With PET-OMat-S (machine-learned potential), we obtain for InTi4NiSe8 [F-43m, No. 216] (on the lattice of InCr4NiSe8) a Voigt–Reuss–Hill shear modulus of 25.26 GPa, a Young's modulus E in the Hill approximation of 68.80 GPa, a c11 of 115.7 GPa, a c12 of 66.43 GPa, a c44 of 25.69 GPa and an isotropic Poisson ratio (VRH) of 0.362.

With r²SCAN, we obtain for Rb2Ge3Te5 [C2/m, No. 12] a Voigt–Reuss–Hill shear modulus of 8.29 GPa, a Young's modulus E in the Hill approximation of 21.73 GPa, an isotropic Poisson ratio (VRH) of 0.311, a longitudinal sound velocity vl (polycrystalline) of 2.543 km s⁻¹, an aggregate shear-wave velocity VS of 1.332 km s⁻¹ and a θD from elastic constants of 133.7 K.

With MACE-MPA-0 (machine-learned potential), we obtain for Cs2KVCl6 [Fm-3m, No. 225] a Voigt–Reuss–Hill shear modulus of 7.50 GPa, a Young's modulus E in the Hill approximation of 19.12 GPa, a c11 of 31.26 GPa, a c12 of 5.65 GPa, a c44 of 5.16 GPa and an isotropic Poisson ratio (VRH) of 0.275.

With PET-OMat-S (machine-learned potential), we obtain for PbGe7 [P-4m2, No. 115] a Voigt–Reuss–Hill shear modulus of 30.14 GPa, a Young's modulus E in the Hill approximation of 75.21 GPa, a c11 of 92.42 GPa, a c12 of 20.57 GPa, a c13 of 35.55 GPa and a c33 of 78.49 GPa.

Calculations on TaTi3P2 [I4mm] with GGA-PBEsol yield a Voigt–Reuss–Hill shear modulus of 96.31 GPa, a Young's modulus E in the Hill approximation of 246.5 GPa, a c11 of 258.7 GPa, a c12 of 157.5 GPa, a c13 of 117.8 GPa and a c33 of 383.9 GPa.

Calculations on β-SnSe with rev-vdW-DF2 yield a Voigt–Reuss–Hill shear modulus of 19.18 GPa, a Young's modulus E in the Hill approximation of 48.84 GPa and an isotropic Poisson ratio (VRH) of 0.274. As measured, SnSe (Pnma) has a Poisson's ratio of 0.37 (ultrasonic pulse echo). As measured, SnSe (α, Pnma) has a shear modulus of 16 GPa and a Young's modulus of 39 GPa.

Calculations on NiPt3Te4 [Fmmm, No. 69] with SevenNet-l3i5 (machine-learned potential) yield a Voigt–Reuss–Hill shear modulus of 16.63 GPa, a Young's modulus E in the Hill approximation of 46.40 GPa, an isotropic Poisson ratio (VRH) of 0.395, a longitudinal sound velocity vl (polycrystalline) of 3.235 km s⁻¹, an aggregate shear-wave velocity VS of 1.345 km s⁻¹ and a θD from elastic constants of 152.8 K.

With MACE-MPA-0 (machine-learned potential), we obtain for Ta3Co2Cu [P4/mmm, No. 123] a Voigt–Reuss–Hill shear modulus of 52.37 GPa, a Young's modulus E in the Hill approximation of 143.3 GPa, a c11 of 256.1 GPa, a c12 of 150.6 GPa, a c13 of 153.4 GPa and a c33 of 212.5 GPa.

Calculations on KHF2 [P63/mmc] (on the lattice of TlHF2) with GGA-PBEsol yield a Voigt–Reuss–Hill shear modulus of 6.73 GPa, a Young's modulus E in the Hill approximation of 16.75 GPa, a c11 of 18.77 GPa, a c12 of 4.92 GPa and a c13 of 5.29 GPa.

Calculations on Cs2ZrClBr5 [I4mm] with GGA-PBEsol yield a Voigt–Reuss–Hill shear modulus of 6.16 GPa, a Young's modulus E in the Hill approximation of 15.63 GPa, a c11 of 20.36 GPa, a c12 of 5.20 GPa and a c13 of 8.22 GPa.

Calculations on YLuAu2In4 [Amm2, No. 38] with MACE-MPA-0 (machine-learned potential) yield a Voigt–Reuss–Hill shear modulus of 24.50 GPa, a Young's modulus E in the Hill approximation of 66.32 GPa, an isotropic Poisson ratio (VRH) of 0.354, a longitudinal sound velocity vl (polycrystalline) of 3.282 km s⁻¹, an aggregate shear-wave velocity VS of 1.562 km s⁻¹ and a θD from elastic constants of 183.7 K.

With PET-OMat-S (machine-learned potential), we obtain for ZrV3C2N2 [P-6m2] a Voigt–Reuss–Hill shear modulus of 148.9 GPa, a Young's modulus E in the Hill approximation of 378.1 GPa, a c11 of 448.9 GPa, a c12 of 115.1 GPa, a c13 of 200.3 GPa and a c33 of 585.2 GPa.